Q: What does rev-vdW-DF2 give for the band of the rock of CH3 bonded to Si (mixed with the antisymmetric Si-C stretch of CH3 bonded to Si; the 3rd highest in wavenumber of 3 such; 2 modes per cell) at the reacting site before the step O-SiMe3* + SiCl4 → O-SiCl3* + SiMe3Cl (earlier: SiMe3(NMe2) binds at O-H and loses NMe2 as HNMe2) on α-cristobalite SiO$_2$(101) surface with 4.9 single silanol groups per nm² (1.6 nm² surface cell) (remark: such values missed their lab check in r2SCAN+rVV10; less sure, as it couples to atoms that were held)?
A: The harmonic wavenumber (intensity-weighted mean) is 659 cm-1.

Task: estimate the DD-PBE0 on HSE06 geometries result for the tungsten-calcium pair (WHf–CaHf) in monoclinic hafnium(IV) oxide (space group P2$_1$/c, #14) (charge +1, spin 1/2, about C1 symmetry, nucleus: Hf with 7 O at 2.05 to 2.26 Å, 3.78 Å from the atom with the most spin) (remark: this charge is never the stable one; the isotropic part lacks core polarization).
Answer: isotropic ¹⁷⁷Hf hyperfine coupling a -3.24 MHz and axial ¹⁷⁷Hf hyperfine coupling b (A∥ = a + 2b) 0.05 MHz